Formula & Space group & Case & Method & Result \\
\hline
V$_{2}$Nb$_{2}$C$_{3}$Si & P3m1, no. 156 & Ti replacing vanadium (Ti$_{V}$) (site 3 of 4), Ti doping level: 8.33% & HSE06 & density of states within about 0.4 eV of the Fermi energy 0.401 states/eV per atom \\
Hf$_{2}$ZrTiO$_{2}$ & C2/m, no. 12 & - & vdW-DF-cx & density of states within about 0.4 eV of the Fermi energy 0.337 states/eV per atom \\
La$_{4}$Ge$_{2}$As & I-42d, no. 122 & Al replacing Ge (AlGe), site fraction 1/8 & LDA & density of states within about 0.4 eV of the Fermi energy 0.717 states/eV per atom \\
Nb$_{5}$GaSn$_{2}$ & C2/c, no. 15 & neutral Sn on the Ga site (SnGa), 32-atom simulation cell & HSE06 & density of states within about 0.4 eV of the Fermi energy 0.466 states/eV per atom \\
HfIr$_{3}$B$_{4}$ & P-3, no. 147 & - & PBEsol & density of states within about 0.4 eV of the Fermi energy 0.266 states/eV per atom \\
BaNi$_{2}$Cu$_{3}$ & Cmcm, no. 63 & Pd replacing Ni (PdNi), site fraction 1/8 & r²SCAN+rVV10 & density of states within about 0.4 eV of the Fermi energy 0.667 states/eV per atom \\
SnAs & I4mm & neutral As vacancy, 32-atom cell & optB86b-vdW & density of states within about 0.4 eV of the Fermi energy 0.341 states/eV per atom \\
Au$_{8}$Ag$_{3}$Ga$_{2}$ & Cmmm, no. 65 & - & r2SCAN & density of states within about 0.4 eV of the Fermi energy 0.299 states/eV per atom \\
Hf$_{6}$VCN$_{6}$ & I4/mmm, no. 139 & F replacing N (F$_{N}$) (site 1 of 3), F doping level: 16.7% & SCAN & density of states within about 0.4 eV of the Fermi energy 0.337 states/eV per atom \\
CoPd$_{2}$Ni$_{9}$ & P4/mmm, no. 123 & neutral Ni vacancy (VNi) (site 2 of 4), 48-atom simulation cell & BEEF-vdW & density of states within about 0.4 eV of the Fermi energy 1.389 states/eV per atom; spin polarization ratio near the Fermi energy -68.68 %; maximum atom-resolved spin moment 1.823 μB \\
Hf3CoSi3 & C2/m & As substituting for Si (next to 3 Co, 5 Hf and 1 Si), 1 in 18 & vdW-DF2 & density of states within about 0.4 eV of the Fermi energy 0.509 states/eV per atom \\
TaNbCAs & P-6m2 & - & r2SCAN & density of states within about 0.4 eV of the Fermi energy 0.322 states/eV per atom \\